First-principles data

## hydroxylated monoclinic HfO2(001), with 7.6 bridging OH per nm², surface Hf atom (bonded to 6 O, and to N of the adsorbate; 1.1 Å below the adsorbate-free surface's top heavy atom) beside the adsorbed product of the step O-Hf(C5H5)(NMe2)2* + H2O → O-Hf(C5H5)(NMe2)(OH)* + HNMe2 (earlier: HfCp(NMe2)3 binds at O-H and loses NMe2 as HNMe2), coverage 0.95 per nm²
HSE06 ΔSCF on r2SCAN+rVV10 geometries results
remark: its lab check passed, but had no case like this; its calibration, in a metal, may not carry over; the product may have lower forms; less sure for a transition metal in a compound
binding energy Eb of the hafnium 4f7/2 level with respect to the vacuum level of the surface without adsorbates (calibrated to one measured line): 21.55 eV

## TiN(111) with NH adsorbed at 100% of the lattice positions that the next N atoms would occupy, Hf atom (bonded to 4 Br, and to 3 N of the surface) of intact adsorbed HfBr4, coverage 1.08 per nm²
r2SCAN ΔSCF on r2SCAN+rVV10 geometries results
remark: its lab check passed, but had no case like this; an idealized termination; its calibration, in a metal, may not carry over; less sure for a transition metal in a compound
Hf 4f7/2 core-level binding energy relative to EF (calibrated against one experimental peak): 16.66 eV

## clean β-Ga2O3(010) surface, Hf atom (bonded to 4 Cl, and to 2 O of the surface) of intact adsorbed HfCl4, coverage 0.73 per nm²
r2SCAN ΔSCF on r2SCAN+rVV10 geometries results
remark: its lab check passed, but had no case like this; the surface is metastable, as it has a lower form; its calibration, in a metal, may not carry over; at best metastable, as a reacted form is lower; a bond of the surface opens; less sure for a transition metal in a compound
binding energy Eb of the hafnium 4f7/2 level with respect to the vacuum level of the surface without adsorbates (calibrated to one measured line): 23.08 eV

## hydroxylated wurtzite ZnO(10-10), with 3.0 terminal OH, 3.0 bridging OH and 3.0 H2O per nm² of surface, Hf atom (in C8H25HfN4; bonded to 4 N, and to O of the surface) of reacted Hf(NMe2)4 (turned into C8H25HfN4 (with H from the slab, on O)), coverage 0.75 per nm²
HSE06 ΔSCF on r2SCAN+rVV10 geometries results
remark: its lab check passed, but had no case like this; its calibration, in a metal, may not carry over; other products may be lower; less sure for a transition metal in a compound
binding energy Eb of the hafnium 4f7/2 level with respect to the vacuum level of the surface without adsorbates (calibrated to one measured line): 20.19 eV